a-InGaZnO (In:Ga:Zn = 3:2:1), In atom (bonded to 6 O at 2.10 to 2.32 Å), defect-free, melt-quenched sample 8; r²SCAN with semicore states (remark: such values missed their lab check, which had only other elements; a learned potential made the glass); ¹¹⁵In quadrupole coupling C_Q (eQV_zz/h) -171 MHz
amorphous In-Ga-Zn oxide (In:Ga:Zn = 2:1:3), In atom (bonded to 6 O at 2.08 to 2.40 Å), defect-free, quenched sample 6; r²SCAN with semicore states (remark: such values missed their lab check, which had only other elements; a learned potential made the glass); ¹¹⁵In quadrupole coupling C_Q (eQV_zz/h) 207 MHz
amorphous In-Ga oxide (In:Ga = 1:2), In atom (bonded to 5 O; 3.80 Å from the defect) at an O vacancy (charge +2; the missing O was bonded to 1 In and 2 Ga; nearest metals Ga at 2.4 Å, In at 2.5 Å, Ga at 2.5 Å, In at 3.1 Å and Ga at 3.6 Å); LAK on r²SCAN geometries (remark: such values missed their lab check, which had only other elements; a learned potential made the glass; includes a lasting rearrangement of the glass); ¹¹⁵In quadrupole coupling C_Q (eQV_zz/h) -119 MHz
amorphous In-Zn-O with In:Zn = 5:1, In atom (bonded to 5 O; 3.78 Å from the defect) at interstitial H (charge +1; as a hydroxyl; nearest metals Zn at 2.3 Å, In at 2.4 Å, In at 2.4 Å, In at 2.6 Å and In at 3.7 Å); r2SCAN (remark: such values missed their lab check, which had only other elements; a learned potential made the glass; the sign means little, as η is near 1); ¹¹⁵In quadrupole coupling C_Q (eQV_zz/h) 309 MHz; asymmetry parameter η of the electric field gradient tensor 0.93
a-InGaZnO (In:Ga:Zn = 3:1:1), In atom (bonded to 5 O; 3.39 Å from the defect) at interstitial H (charge -1; as H on metal; nearest metals Ga at 1.8 Å, In at 1.9 Å, Zn at 3.0 Å, In at 3.4 Å and In at 3.4 Å); LAK on r²SCAN geometries (remark: such values missed their lab check, which had only other elements; a learned potential made the glass; usually not the lowest form at this charge); ¹¹⁵In quadrupole coupling C_Q (eQV_zz/h) 222 MHz
a-InGaZnO (In:Ga:Zn = 1:4:1), In atom (bonded to 5 O; to 6 O without the defect; 2.48 Å from the defect) at an O vacancy (charge 0; the missing O was bonded to 1 In and 3 Ga; nearest metals Ga at 1.5 Å, Ga at 2.0 Å, Ga at 2.4 Å, In at 2.5 Å and Ga at 3.2 Å); LAK on r²SCAN geometries (remark: such values missed their lab check, which had only other elements; a learned potential made the glass); ¹¹⁵In quadrupole coupling C_Q (eQV_zz/h) 202 MHz
In₂O₃ (amorphous), In atom (bonded to 5 O at 2.07 to 2.23 Å), defect-free, melt-quenched sample 6; r²SCAN with semicore states (remark: such values missed their lab check, which had only other elements; a learned potential made the glass; the sign means little, as η is near 1); ¹¹⁵In quadrupole coupling C_Q (eQV_zz/h) 256 MHz
amorphous In-Zn-O with In:Zn = 2:1, In atom (bonded to 5 O at 2.12 to 2.18 Å), defect-free, melt-quenched sample 7; LAK on r²SCAN geometries (remark: such values missed their lab check, which had only other elements; a learned potential made the glass); ¹¹⁵In quadrupole coupling C_Q (eQV_zz/h) 286 MHz